Computed values

compound & symmetry & case & theory & remark & result & measured \\
\hline
Cd4Zn2SSe5 & P3m1 & - & LDA & - & hole eff. mass (directional harmonic avg.) 0.160 m_e & - \\
InGa5As6 & R3 & - & PBEsol+D3 & doubtful: the gap is so narrow that the bands may be inverted & hole eff. mass (directional harmonic avg.) 0.058 m_e & - \\
Sn2SSe3 & P-3m1 & -1% biaxial strain in the (0001) plane & GLLB-SC & - & hole eff. mass (directional harmonic avg.) 0.556 m_e & - \\
HfZr2SnS8 & I-4 & - & GGA-PBE & - & hole eff. mass (directional harmonic avg.) 0.556 m_e & - \\
YGaO3 & R-3c & on the lattice of YAlO3 & GGA-PBE & doubtful & hole eff. mass (directional harmonic avg.) 1.562 m_e & - \\
Sc5AlN6 & P31m & - & GGA-PBE & - & hole eff. mass (directional harmonic avg.) 0.381 m_e; G_VRH 68.76 GPa; aggregate Young's modulus Y (VRH) 180.4 GPa; second-order elastic constant C11 229.8 GPa; second-order elastic constant C12 162.9 GPa & - \\
NaSbF4 & R-3m & - & r²SCAN+D3(BJ) & doubtful & hole eff. mass (directional harmonic avg.) 2.779 m_e & - \\
Ga2CS & P3m1 & - & GGA-PBE & - & hole eff. mass (directional harmonic avg.) 0.298 m_e & - \\
Sr2HfTiO6 & I4/m & - & LDA & doubtful & hole eff. mass (directional harmonic avg.) 2.122 m_e & - \\
SrPbTi2O6 & P4/mmm & (001) plane strained biaxially by +1.2% & RPBE & doubtful & hole eff. mass (directional harmonic avg.) 1.691 m_e & - \\
TiO2-II & Pbcn & (010) plane strained biaxially by +1.5% & vdW-DF-cx & - & hole eff. mass (directional harmonic avg.) 1.927 m_e; E_strain 5.210 meV/atom; ⟨σ∥⟩ (tension positive) 5.462 GPa & unstrained TiO2 (anatase, I41/amd): hole mass = 0.8 m_e (298 K) \\
SiGe & P3m1 & +2.25% shear strain between [1-100] and [0001] & GFN1-xTB (tight binding) & doubtful: the gap is so narrow that the bands may be inverted & hole eff. mass (directional harmonic avg.) 0.173 m_e & - \\